Computed values

When Hg3Mg2Si4Sr2Zn (Cm, no. 8) is calculated with HSE06, the heat of formation is -0.19 eV/atom.
When C2Ge2Nb3Ti (P3m1, no. 156) is calculated with PET-MAD-S 1.6 (machine-learned potential), the B0 is 170 GPa.
When Ba3Ge3Pb2SbSr3 (C2, no. 5) is calculated with optB86b-vdW (remark: doubtful: it includes the strain energy of another functional's geometry), the heat of formation is -0.66 eV/atom.
We ran HSEsol on Se2Sn2TiZr (P4mm, no. 99) (at 4 GPa) and found that its density of states N(E) averaged over approximately EF ± 0.2 eV is 0.220 states/eV per atom.